Calculated properties

Formula & Method & Remark & Standard deviation of the minimum single-jump activation energy across sites (H hopping among metals, charge -1) [eV] \\
\hline
H_i in a melt-quenched a-InGaZnO₄ model, dT/dt = -270 K/ps during the quench & HSE06 hybrid DFT & a learned potential made the glass; not checked against measurements; in r2SCAN it would probably ionise first at some sites & 0.35 \\